Simulation summary

We ran r2SCAN meta-GGA on Al substituting for Ni at the (110) twin boundary in MnP-type NiSi (one solute atom per 0.68 nm²) (remark: not checked against measurements) and found that its impurity segregation energy at the most favourable site with respect to a substitutional lattice site in bulk NiSi (negative = exothermic) is -0.66 eV.